DFT results

At the HSE03 level, a (10-10)-oriented film of ScRuIn (about 11 Å thick (on the ordered crystal's own axes), with Si for the outermost In) shows an electronic density of states near the Fermi level (within about 0.2 eV) of 0.525 states/eV per atom. At the r2SCAN level, WMoAl2 (space group P4mm) shows an electronic density of states near the Fermi level (within about 0.2 eV) of 0.421 states/eV per atom and a mean carrier speed at the Fermi energy of 5.019 10⁵ m/s. According to LDA, the (010) surface of Pd3Sb2 (space group Ibam, #72) (5.4 Å film) (remark: doubtful) has an electronic density of states near the Fermi level (within about 0.2 eV) of 0.690 states/eV per atom. According to PBEsol, the (010) surface of YZr5N6 (space group C2/m) (4.9 Å film) has an electronic density of states near the Fermi level (within about 0.2 eV) of 0.588 states/eV per atom. At the HSEsol level, a (010)-oriented film of Sr4RhAg (about 14 Å thick (on the ordered crystal's own axes)) shows an electronic density of states near the Fermi level (within about 0.2 eV) of 0.557 states/eV per atom. At the PBEsol level, the (100) surface of CrB-type NbB (space group Cmcm, #63) (9.8 Å film) shows an electronic density of states near the Fermi level (within about 0.2 eV) of 0.512 states/eV per atom. According to HSE06, a (010)-oriented film of Pt5In (about 8 Å thick ({110} on the underlying cubic axes), with Rh for the outermost Pt) has an electronic density of states near the Fermi level (within about 0.2 eV) of 0.400 states/eV per atom, a degree of spin polarisation around EF of -15.82 % and a maximum local spin moment of 1.216 μ_B. According to r2SCAN+rVV10, a (11-20)-oriented film of TaTiSi2 (about 7 Å thick ({110} on the underlying cubic axes)) has an electronic density of states near the Fermi level (within about 0.2 eV) of 0.690 states/eV per atom. At the r2SCAN level, the (010) surface of Au6Ag2In (space group C2/m) (8.3 Å film) (remark: doubtful) shows an electronic density of states near the Fermi level (within about 0.2 eV) of 0.321 states/eV per atom. According to r2SCAN, the (010) surface of ZrPtGe (space group Pnma, #62) (7.9 Å film) has an electronic density of states near the Fermi level (within about 0.2 eV) of 0.629 states/eV per atom. According to r2SCAN+SOC, the (010) surface of Ta3V2Mo3 (space group Immm, #71) (9.0 Å film) has an electronic density of states near the Fermi level (within about 0.2 eV) of 0.885 states/eV per atom. According to LDA, TaPd3 (space group Pmmn, #59) has an electronic density of states near the Fermi level (within about 0.2 eV) of 0.531 states/eV per atom. According to r2SCAN, the (100) surface of Ti4MoC4 (space group I4/m) (13.5 Å film) has an electronic density of states near the Fermi level (within about 0.2 eV) of 0.467 states/eV per atom. At the PBEsol level, Li2UN2 (space group P-3m1, #164) shows an electronic density of states near the Fermi level (within about 0.2 eV) of 0.756 states/eV per atom, a degree of spin polarisation around EF of 44.27 % and a maximum local spin moment of 1.257 μ_B. According to vdW-DF, the (010) surface of Ru5Pt2 (space group Immm, #71) (5.7 Å film) has an electronic density of states near the Fermi level (within about 0.2 eV) of 1.298 states/eV per atom. At the PBEsol level, the (11-20) surface of Co2AgCu (space group R-3m, #166) (3.9 Å film) shows an electronic density of states near the Fermi level (within about 0.2 eV) of 1.039 states/eV per atom, a degree of spin polarisation around EF of -70.19 % and a maximum local spin moment of 1.904 μ_B. At the LDA level, SrHfPt (space group P4/nmm, #129) shows an electronic density of states near the Fermi level (within about 0.2 eV) of 0.859 states/eV per atom. At the PBEsol level, AgSO4 (space group I-4, #82) shows an electronic density of states near the Fermi level (within about 0.2 eV) of 0.618 states/eV per atom. According to PBEsol, the (100) surface of LaPdGeN (space group P4/nmm, #129) (3.9 Å film) (remark: doubtful) has an electronic density of states near the Fermi level (within about 0.2 eV) of 0.370 states/eV per atom. At the LDA level, the (101) surface of Sc6C2Bi3 (space group I4/mmm, #139) (8.7 Å film) shows an electronic density of states near the Fermi level (within about 0.2 eV) of 0.601 states/eV per atom. According to PBEsol, the (100) surface of CaMnRuGe2 (space group I-4m2, #119) (6.0 Å film) has an electronic density of states near the Fermi level (within about 0.2 eV) of 0.610 states/eV per atom, a degree of spin polarisation around EF of -9.32 % and a maximum local spin moment of 3.193 μ_B. According to r2SCAN, the (110) surface of Pd5Ag3 (space group Fmmm, #69) (11.4 Å film) has an electronic density of states near the Fermi level (within about 0.2 eV) of 0.721 states/eV per atom. According to PBEsol, a (100)-oriented film of BaZnAl3 (about 13 Å thick, with Cd for the outermost Zn) (remark: doubtful) has an electronic density of states near the Fermi level (within about 0.2 eV) of 0.438 states/eV per atom. According to r2SCAN, a (10-10)-oriented film of ordered YPt2In0.5Al0.5 (about 8 Å thick, with Ni for the outermost Pt) has an electronic density of states near the Fermi level (within about 0.2 eV) of 0.623 states/eV per atom. At the MGGAC level, the (10-10) surface of Hf2Se (space group P6_3/mmc, #194) (11.8 Å film) shows an electronic density of states near the Fermi level (within about 0.2 eV) of 0.609 states/eV per atom. According to MVS, the (10-10) surface of PdNi5 (space group P-3m1, #164) (8.8 Å film) has an electronic density of states near the Fermi level (within about 0.2 eV) of 1.622 states/eV per atom, a degree of spin polarisation around EF of -82.52 % and a maximum local spin moment of 0.879 μ_B. According to r2SCAN+rVV10, the (110) surface of YTi2Co3 (space group P4/mmm, #123) (10.5 Å film) has an electronic density of states near the Fermi level (within about 0.2 eV) of 0.886 states/eV per atom. At the HSE06 level, the (010) surface of TiTaMo3 (space group Fmm2, #42) (6.8 Å film) (remark: doubtful: the average over energy may be far from the value at the Fermi level itself, and can even change the other way) shows an electronic density of states near the Fermi level (within about 0.2 eV) of 0.762 states/eV per atom. According to HSEsol, the (010) surface of Au4ZnGe (space group Fddd) (6.7 Å film) has an electronic density of states near the Fermi level (within about 0.2 eV) of 0.353 states/eV per atom. According to r2SCAN, MgTm (space group Pm-3m, #221) has an electronic density of states near the Fermi level (within about 0.2 eV) of 4.049 states/eV per atom, a mean carrier speed at the Fermi energy of 0.998 10⁵ m/s, a degree of spin polarisation around EF of -79.53 % and a maximum local spin moment of 1.479 μ_B. At the PBEsol level, the (101) surface of BaLa4 (space group I4/mmm, #139) (7.3 Å film) shows an electronic density of states near the Fermi level (within about 0.2 eV) of 1.725 states/eV per atom. According to r2SCAN, ScRu2Ga2 (space group P4/mbm, #127) has an electronic density of states near the Fermi level (within about 0.2 eV) of 0.343 states/eV per atom.